Calculated properties

Cs$_{2}$MgTiTe$_{4}$ (space group Fddd) by r²SCAN+rVV10 -> volume 41.2 Å^3/atom